Computed values

At the DD-RSH-CAM level, interstitial Fe (Feᵢ) in zincblende AlSb (remark: a lower state may be missing; not converged with the cell's size; this method missed its lab check on levels) shows a 300 K emission peak width (FWHM) for capture of a CBM electron by the +2 charge state of 0.20 eV.
According to HSE06, Ta on the Y site (Ta_Y) in cubic Y₂O₃ (at the 24d position, 6 × O at ⟨d⟩ = 2.28 Å) (remark: a charge may not be stable) has a PL FWHM (300 K, hole capture, initial charge +1) of 0.70 eV.